Relaxed structures from a DFT study of interstitial Ni at the As core of the Frank partial of vacancy type in GaAs (F-43m)

They can include metastable forms and reference structures, such as a clean host or a free molecule. Learned potentials proposed many of the starting structures, and made any amorphous part.

The defect in the dipole's cell (As308Ga308Ni), relaxed in r2SCAN:
617
Lattice="21.3215 -21.2769 -1.8854 20.0624 21.2769 1.9412 0 0 16.0337" pbc="T T T"
Ga 26.293 -11.041 0.033
As 26.295 -8.582 0.037
Ga 28.538 -7.605 0.015
As 33.068 -7.438 0.043
Ga 7.865 -6.648 0.043
As 21.711 -5.311 0.05
As 28.511 -5.198 0.026
Ga 24.011 -4.545 0.041
As 7.915 -4.179 0.031
Ga 30.556 -3.876 0.039
Ga 10.277 -3.628 -0.044
Ga 3.356 -2.957 0.03
As 24.103 -2.11 0.037
Ga 29.542 -1.694 0.036
Ga 26.365 -1.223 0.022
As 3.5 -0.472 0.041
As 19.109 -18.342 0.091
Ga 21.497 -17.58 0.093
As 21.586 -15.117 0.074
Ga 23.944 -14.339 0.062
Ga 16.947 -14.104 0.077
As 23.973 -11.875 0.053
As 17.004 -11.64 0.069
Ga 19.35 -10.952 0.065
Ga 12.43 -10.409 0.076
As 19.382 -8.502 0.06
As 12.447 -7.955 0.086
Ga 21.704 -7.757 0.052
Ga 14.816 -7.4 0.057
Ga 35.274 -6.252 0.058
As 14.849 -4.969 0.058
Ga 17.194 -4.336 0.061
As 35.281 -3.728 0.054
Ga 37.64 -2.848 0.058
As 17.246 -1.916 0.08
Ga 19.56 -1.177 0.062
Ga 12.727 -0.68 0.07
As 37.711 -0.352 0.05
As 12.365 1.607 0.885
Ga 9.469 7.624 1.816
As 14.087 7.665 1.938
As 9.521 10.073 1.9
Ga 11.684 11.354 1.926
Ga 27.46 -14.288 2.042
As 27.475 -11.784 2.049
Ga 29.677 -10.595 2.037
As 29.757 -8.136 2.045
Ga 25.154 -7.767 2.044
As 25.153 -5.315 2.043
Ga 27.41 -4.381 2.031
As 31.888 -4.261 2.047
As 4.505 -3.837 2.032
Ga 6.895 -3.172 2.033
As 27.727 -1.95 2.032
Ga 22.996 -1.25 2.044
As 7.175 -0.66 2.022
As 34.066 -0.302 2.042
Ga 4.817 0.317 2.019
Ga 31.874 0.995 2.031
As 22.985 1.178 2.04
Ga 25.292 1.954 2.031
Ga 18.479 2.096 2.032
As 4.976 2.82 2.013
As 32.156 3.477 2.021
Ga 7.383 3.61 2.022
Ga 34.541 4.031 2.024
As 25.296 4.361 2.021
As 18.515 4.525 2.034
Ga 27.643 4.926 2.019
Ga 20.812 5.303 2.022
As 7.373 6.192 1.953
As 34.652 6.517 2.013
As 27.722 7.359 2.005
As 20.842 7.742 1.995
Ga 30.101 7.861 2.008
Ga 23.157 8.479 1.998
Ga 16.332 8.586 1.975
As 30.123 10.317 1.999
As 23.185 10.922 1.984
As 16.307 11.03 1.956
Ga 25.525 11.601 1.989
Ga 18.612 11.868 1.969
As 25.562 14.048 1.978
As 18.638 14.324 1.958
Ga 20.977 15.105 1.968
As 21.046 17.565 1.96
As 22.681 -18.407 2.103
Ga 17.939 -17.491 2.094
As 25.119 -15.147 2.072
As 18.065 -15.013 2.081
Ga 20.426 -14.279 2.079
As 20.483 -11.816 2.068
As 13.548 -11.34 2.07
Ga 22.819 -11.047 2.059
Ga 15.901 -10.723 2.073
As 22.845 -8.588 2.054
As 15.926 -8.274 2.071
As 8.959 -7.573 2.054
Ga 18.273 -7.628 2.065
Ga 11.308 -6.972 2.06
Ga 31.892 -6.769 2.051
As 18.298 -5.191 2.065
As 11.321 -4.488 2.061
Ga 20.611 -4.457 2.056
Ga 13.729 -4.13 2.063
Ga 34.056 -2.928 2.052
As 20.69 -2.02 2.055
As 13.711 -1.733 2.079
Ga 16.081 -1.082 2.071
Ga 38.952 0.455 2.052
As 16.195 1.317 2.057
Ga 13.95 5.27 2.147
As 11.528 4.81 2.654
As 12.724 1.535 3.389
As 10.822 6.951 3.717
Ga 12.9 8.297 3.925
As 12.891 10.727 3.936
As 15.149 14.256 3.949
As 19.971 20.877 3.949
As 12.449 -7.942 4.041
Ga 28.512 -7.571 4.042
As 28.496 -5.174 4.046
Ga 24.015 -4.546 4.05
Ga 30.553 -3.872 4.049
Ga 3.354 -2.96 4.028
Ga 29.54 -1.691 4.021
Ga 19.56 -1.166 4.046
Ga 26.367 -1.227 4.045
As 3.503 -0.476 3.999
Ga 1.164 0.396 3.996
As 30.533 0.504 4.039
Ga 35.359 0.517 4.038
As 26.395 1.153 4.044
Ga 21.841 2.019 4.035
Ga 15.032 2.128 4.019
As 35.618 3.048 4.032
Ga 3.75 3.653 3.997
As 28.733 4.119 4.042
As 21.905 4.452 4.031
Ga 31.122 4.479 4.038
Ga 24.214 5.192 4.039
Ga 17.423 5.355 4.044
As 31.21 6.936 4.017
Ga 33.575 7.478 4.02
As 24.269 7.621 4.002
As 17.44 7.785 3.994
Ga 26.609 8.274 3.988
Ga 19.736 8.589 4.002
As 26.64 10.707 3.987
As 19.749 11.037 3.979
Ga 29.015 11.245 4
Ga 15.132 11.779 3.959
Ga 22.075 11.797 3.986
As 22.12 14.253 3.974
Ga 24.473 14.967 3.983
Ga 17.467 15.132 3.96
As 17.504 17.601 3.951
Ga 19.873 18.4 3.959
As 19.108 -18.344 4.103
Ga 21.494 -17.584 4.108
As 21.582 -15.121 4.087
Ga 23.938 -14.343 4.08
Ga 16.946 -14.111 4.083
As 23.963 -11.878 4.068
As 17.004 -11.646 4.074
Ga 19.351 -10.954 4.073
Ga 26.277 -11.04 4.055
Ga 12.437 -10.397 4.058
As 26.284 -8.579 4.053
As 19.384 -8.504 4.068
Ga 21.707 -7.758 4.06
As 33.074 -7.457 4.052
Ga 14.815 -7.38 4.08
Ga 7.858 -6.641 4.058
Ga 35.275 -6.259 4.063
As 21.714 -5.313 4.058
As 14.841 -4.944 4.086
Ga 17.19 -4.329 4.067
As 7.9 -4.168 4.062
As 35.28 -3.732 4.053
Ga 37.638 -2.848 4.065
As 24.104 -2.112 4.051
As 17.248 -1.908 4.054
Ga 12.691 -0.769 4.116
As 37.709 -0.352 4.054
Ga 8.241 0.107 4.147
As 19.536 1.266 4.063
As 8.542 2.609 4.06
As 15.161 4.516 4.091
Ga 10.268 -3.648 4.168
Ga 11.001 3.098 4.302
As 10.346 -1.228 4.807
Ga 28.61 1.829 4.799
Ga 9.536 7.364 5.821
As 7.342 6.152 5.914
As 9.587 9.905 5.854
Ga 11.683 11.323 5.938
As 27.49 -11.803 6.048
Ga 29.713 -10.655 5.983
As 29.772 -8.178 6.018
Ga 31.891 -6.774 6.049
As 4.468 -3.852 6.041
As 27.744 -1.944 6.049
Ga 4.664 0.337 6.031
Ga 31.932 0.875 6.041
As 22.931 1.169 6.038
Ga 25.212 1.915 6.033
As 4.945 2.821 6.004
As 32.153 3.413 6.03
Ga 7.364 3.603 6.026
Ga 34.527 4.021 6.035
As 25.336 4.343 6.026
Ga 27.667 5.061 6.024
Ga 20.806 5.294 6.039
As 34.65 6.508 6.026
As 13.993 7.526 5.953
As 27.709 7.457 6.012
As 20.857 7.736 6.001
Ga 30.105 7.881 6.015
Ga 16.248 8.518 5.988
Ga 23.168 8.482 6.005
As 30.132 10.333 6.007
As 23.188 10.923 5.991
As 16.282 10.982 5.968
Ga 25.532 11.583 5.997
Ga 18.591 11.845 5.979
As 25.562 14.036 5.99
As 18.627 14.308 5.967
Ga 20.969 15.096 5.974
As 21.043 17.559 5.964
As 22.689 -18.407 6.117
Ga 17.937 -17.491 6.104
As 25.135 -15.149 6.083
As 18.062 -15.012 6.091
Ga 20.423 -14.279 6.09
Ga 27.492 -14.311 6.063
As 20.481 -11.816 6.079
As 13.538 -11.319 6.076
Ga 22.816 -11.045 6.073
Ga 15.9 -10.736 6.077
As 22.843 -8.586 6.066
As 15.928 -8.292 6.071
Ga 25.151 -7.763 6.058
As 8.974 -7.578 6.059
Ga 18.27 -7.631 6.071
Ga 11.359 -7.097 6.072
As 25.153 -5.311 6.056
As 18.292 -5.195 6.069
As 11.411 -4.669 6.075
Ga 20.605 -4.46 6.06
Ga 27.408 -4.372 6.053
As 31.888 -4.261 6.052
Ga 13.745 -4.016 6.085
Ga 6.835 -3.171 6.063
Ga 34.071 -2.946 6.058
As 20.66 -2.025 6.059
As 13.856 -1.57 6.111
Ga 22.971 -1.258 6.051
Ga 16.205 -1.036 6.073
As 6.921 -0.641 6.084
As 34.126 -0.333 6.051
Ga 38.959 0.453 6.06
As 16.059 1.366 6.114
Ga 18.389 2.111 6.065
As 18.506 4.537 6.062
Ga 13.897 5.075 6.086
As 12.114 3.42 6.42
As 10.383 -1.193 7.333
Ga 28.608 1.83 7.272
As 10.697 6.875 7.855
Ga 12.828 8.205 7.949
As 12.873 10.668 7.945
Ga 28.539 -7.609 8.038
As 28.511 -5.201 8.046
As 7.916 -4.177 8.045
Ga 10.279 -3.623 7.977
Ga 3.352 -2.958 8.047
Ga 26.363 -1.22 8.039
Ga 8.334 0.207 7.959
Ga 1.159 0.398 8.036
As 30.53 0.504 8.039
As 26.39 1.159 8.029
As 19.566 1.258 8.041
Ga 21.863 2.017 8.049
As 8.582 2.823 8.044
As 35.618 3.045 8.04
Ga 3.764 3.652 8.009
As 28.732 4.124 8.012
As 21.919 4.451 8.038
Ga 31.122 4.48 8.018
Ga 24.223 5.192 8.014
As 31.21 6.937 8.018
Ga 33.571 7.492 8.024
As 24.269 7.622 8.014
As 17.447 7.782 7.987
Ga 26.609 8.272 8.034
Ga 19.741 8.586 7.995
As 26.639 10.705 8.013
As 19.748 11.033 7.984
Ga 29.011 11.244 8.009
Ga 15.109 11.759 7.963
Ga 22.073 11.793 7.992
As 15.142 14.246 7.957
As 22.111 14.247 7.982
Ga 24.46 14.956 7.988
Ga 17.462 15.128 7.967
As 17.504 17.6 7.958
Ga 19.878 18.402 7.966
As 19.994 20.88 7.956
As 19.108 -18.343 8.111
Ga 21.496 -17.58 8.116
As 21.587 -15.118 8.094
Ga 23.946 -14.34 8.087
Ga 16.947 -14.105 8.095
As 23.974 -11.876 8.074
As 17.004 -11.641 8.086
Ga 19.349 -10.952 8.082
Ga 26.294 -11.043 8.059
Ga 12.431 -10.409 8.092
As 26.295 -8.583 8.057
As 19.382 -8.502 8.076
As 12.448 -7.955 8.101
Ga 21.703 -7.756 8.069
As 33.071 -7.45 8.056
Ga 14.816 -7.398 8.067
Ga 7.866 -6.646 8.058
Ga 35.273 -6.257 8.073
As 21.709 -5.31 8.065
As 14.85 -4.967 8.061
Ga 24.009 -4.543 8.058
Ga 17.193 -4.331 8.074
Ga 30.555 -3.876 8.058
As 35.281 -3.731 8.07
Ga 37.639 -2.849 8.074
As 24.101 -2.108 8.052
As 17.245 -1.911 8.093
Ga 29.541 -1.694 8.053
Ga 19.559 -1.173 8.076
Ga 12.712 -0.608 8.082
As 3.493 -0.473 8.058
As 37.711 -0.353 8.067
Ga 35.36 0.515 8.063
As 15.121 4.518 8.119
Ga 17.392 5.353 8.074
Ga 14.967 2.113 8.216
Ga 10.717 4.375 8.158
As 12.617 1.718 8.856
Ga 9.482 7.563 9.831
As 9.536 10.027 9.912
Ga 11.685 11.337 9.941
Ga 27.409 -4.38 10.047
As 4.503 -3.838 10.048
Ga 6.892 -3.175 10.046
As 27.725 -1.949 10.048
As 7.166 -0.664 10.029
Ga 4.81 0.315 10.035
Ga 31.873 0.995 10.047
Ga 25.294 1.955 10.047
As 4.965 2.815 10.028
As 32.155 3.477 10.038
Ga 7.369 3.601 10.033
Ga 34.541 4.03 10.041
As 25.297 4.362 10.039
Ga 27.643 4.927 10.036
Ga 20.825 5.306 10.041
As 7.363 6.179 9.965
As 34.652 6.516 10.03
As 27.723 7.359 10.022
As 14.087 7.649 9.952
As 20.846 7.744 10.011
Ga 30.102 7.862 10.024
Ga 23.159 8.481 10.014
Ga 16.33 8.583 9.983
As 30.124 10.318 10.015
As 23.187 10.924 10
As 16.304 11.026 9.972
Ga 25.527 11.603 10.006
Ga 18.61 11.866 9.984
As 25.563 14.05 9.994
As 18.636 14.322 9.975
Ga 20.976 15.104 9.984
As 21.043 17.563 9.976
As 22.688 -18.407 10.124
Ga 17.939 -17.491 10.113
As 25.13 -15.149 10.093
As 18.065 -15.013 10.099
Ga 20.426 -14.279 10.098
Ga 27.478 -14.296 10.071
As 20.482 -11.815 10.086
As 27.485 -11.791 10.069
As 13.548 -11.34 10.086
Ga 22.819 -11.046 10.078
Ga 15.901 -10.723 10.088
Ga 29.7 -10.624 10.057
As 22.843 -8.587 10.072
As 15.925 -8.273 10.083
As 29.765 -8.158 10.057
Ga 25.153 -7.766 10.062
As 8.959 -7.573 10.07
Ga 18.272 -7.628 10.08
Ga 11.309 -6.974 10.075
Ga 31.894 -6.779 10.064
As 25.152 -5.314 10.06
As 18.297 -5.191 10.078
As 11.327 -4.492 10.075
Ga 20.61 -4.456 10.072
As 31.89 -4.268 10.061
Ga 13.737 -4.133 10.068
Ga 34.056 -2.931 10.067
As 20.69 -2.019 10.069
As 13.712 -1.74 10.065
Ga 22.996 -1.248 10.061
Ga 16.084 -1.081 10.086
As 34.065 -0.304 10.059
Ga 38.952 0.455 10.07
As 22.987 1.179 10.056
As 16.262 1.313 10.097
Ga 18.526 2.095 10.068
As 18.538 4.525 10.056
Ga 13.974 5.251 10.13
As 11.566 4.696 10.521
As 12.793 1.437 11.38
As 10.846 6.856 11.701
Ga 12.891 8.268 11.938
Ga 3.357 -2.959 12.046
Ga 29.541 -1.693 12.035
As 3.506 -0.476 12.019
Ga 1.166 0.397 12.015
Ga 15.059 2.111 12.039
As 8.552 2.58 12.046
As 35.618 3.048 12.05
Ga 3.761 3.649 12.023
As 31.21 6.936 12.034
Ga 33.575 7.478 12.036
As 24.269 7.623 12.02
As 17.436 7.787 12.008
Ga 26.609 8.274 12.005
Ga 19.733 8.588 12.015
As 12.888 10.708 11.95
As 26.641 10.708 12.004
As 19.748 11.036 11.995
Ga 29.015 11.245 12.016
Ga 15.125 11.775 11.972
Ga 22.074 11.797 12.001
As 15.147 14.253 11.964
As 22.119 14.253 11.991
Ga 24.473 14.966 12
Ga 17.466 15.131 11.976
As 17.503 17.6 11.967
Ga 19.872 18.4 11.976
As 19.97 20.877 11.968
As 19.11 -18.343 12.12
Ga 21.499 -17.584 12.126
As 21.586 -15.12 12.105
Ga 23.944 -14.343 12.097
Ga 16.945 -14.109 12.1
As 23.967 -11.878 12.084
As 17.003 -11.644 12.091
Ga 19.349 -10.953 12.09
Ga 26.283 -11.042 12.07
Ga 12.436 -10.398 12.075
As 26.287 -8.581 12.068
As 19.382 -8.503 12.084
As 12.449 -7.945 12.057
Ga 21.705 -7.757 12.077
Ga 28.516 -7.576 12.05
As 33.077 -7.46 12.066
Ga 14.816 -7.385 12.094
Ga 7.856 -6.644 12.074
Ga 35.276 -6.259 12.079
As 21.713 -5.312 12.075
As 28.498 -5.178 12.057
As 14.844 -4.95 12.095
Ga 24.013 -4.545 12.066
Ga 17.193 -4.336 12.083
As 7.899 -4.173 12.075
Ga 30.554 -3.874 12.061
As 35.281 -3.732 12.07
Ga 37.639 -2.848 12.082
As 24.103 -2.111 12.068
As 17.255 -1.918 12.065
Ga 19.565 -1.171 12.063
Ga 26.366 -1.227 12.063
Ga 12.704 -0.84 12.13
As 37.709 -0.352 12.072
As 30.533 0.503 12.056
Ga 35.359 0.517 12.055
As 26.394 1.153 12.062
As 19.563 1.26 12.097
Ga 21.861 2.018 12.062
As 28.733 4.118 12.06
As 15.162 4.504 12.095
As 21.911 4.453 12.053
Ga 31.122 4.478 12.055
Ga 24.218 5.193 12.06
Ga 17.422 5.353 12.051
Ga 10.268 -3.66 12.179
Ga 8.229 0.093 12.153
Ga 11.047 2.933 12.177
As 10.346 -1.244 12.809
Ga 28.61 1.828 12.816
As 7.376 6.141 13.936
Ga 9.607 7.305 13.851
As 9.612 9.877 13.874
Ga 29.721 -10.651 13.982
As 29.773 -8.174 14.029
Ga 4.674 0.338 14.048
As 4.98 2.818 14.021
As 32.153 3.413 14.047
Ga 7.418 3.6 14.041
As 25.338 4.343 14.046
As 11.638 4.353 14.011
Ga 27.668 5.061 14.042
As 34.649 6.508 14.043
As 27.708 7.457 14.029
As 14.021 7.595 13.983
As 20.852 7.736 14.018
Ga 30.105 7.881 14.032
Ga 23.165 8.481 14.021
Ga 16.266 8.559 14.002
As 30.131 10.333 14.024
As 23.186 10.921 14.008
As 16.292 11.012 13.984
Ga 11.683 11.319 13.953
Ga 25.53 11.581 14.014
Ga 18.6 11.858 13.995
As 25.56 14.034 14.007
As 18.632 14.318 13.984
Ga 20.973 15.101 13.991
As 21.046 17.562 13.981
As 22.7 -18.406 14.132
Ga 17.937 -17.49 14.12
As 25.146 -15.149 14.097
As 18.062 -15.011 14.107
Ga 20.422 -14.278 14.104
Ga 27.508 -14.315 14.074
As 20.48 -11.815 14.095
As 27.498 -11.804 14.061
As 13.537 -11.319 14.093
Ga 22.815 -11.044 14.087
Ga 15.899 -10.735 14.095
As 22.843 -8.585 14.082
As 15.926 -8.291 14.09
Ga 25.152 -7.762 14.072
As 8.971 -7.58 14.076
Ga 18.27 -7.633 14.089
Ga 11.357 -7.104 14.089
Ga 31.892 -6.774 14.061
As 25.153 -5.311 14.071
As 18.292 -5.198 14.088
As 11.41 -4.678 14.09
Ga 20.605 -4.463 14.079
Ga 27.409 -4.373 14.065
As 31.889 -4.26 14.067
Ga 13.751 -4.046 14.104
As 4.47 -3.853 14.058
Ga 6.838 -3.176 14.08
Ga 34.071 -2.946 14.075
As 20.661 -2.028 14.079
As 27.745 -1.945 14.063
As 13.874 -1.607 14.127
Ga 22.972 -1.26 14.07
Ga 16.217 -1.054 14.084
As 6.929 -0.648 14.105
As 34.126 -0.333 14.067
Ga 38.961 0.453 14.078
Ga 31.933 0.874 14.057
As 22.939 1.167 14.066
As 16.066 1.348 14.131
Ga 25.219 1.914 14.056
Ga 18.395 2.103 14.087
Ga 34.526 4.021 14.052
As 18.5 4.53 14.07
Ga 13.951 5.169 14.072
Ga 20.804 5.294 14.057
As 10.389 -1.203 15.333
Ga 28.611 1.83 15.29
Ni 12.927 3.424 15.702
As 10.733 6.889 15.942
Ga 8.345 0.2 15.985
Ga 3.782 3.651 16.02
As 28.733 4.124 16.029
Ga 31.123 4.48 16.036
Ga 24.22 5.191 16.032
As 31.21 6.938 16.035
Ga 33.571 7.492 16.041
As 24.266 7.621 16.031
As 17.44 7.792 16.003
Ga 12.819 8.242 15.978
Ga 19.74 8.586 16.014
As 12.88 10.695 15.967
As 26.636 10.703 16.03
As 19.748 11.034 16.001
Ga 29.009 11.242 16.026
Ga 15.115 11.775 15.983
Ga 22.073 11.792 16.01
As 22.111 14.247 15.999
As 15.145 14.257 15.975
Ga 24.46 14.955 16.005
Ga 17.466 15.135 15.985
As 17.507 17.605 15.975
Ga 19.88 18.405 15.984
As 19.996 20.882 15.975
Ga 1.164 0.399 16.053
As 30.532 0.504 16.056
Ga 35.36 0.515 16.08
As 26.396 1.157 16.05
As 19.561 1.255 16.063
Ga 21.859 2.016 16.07
As 8.61 2.801 16.08
As 35.618 3.045 16.056
As 21.914 4.45 16.055
Ga 17.395 5.362 16.073
Ga 26.607 8.27 16.05
Ga 14.894 2.063 16.195
As 15.094 4.517 16.16
Ga 10.748 4.301 16.321
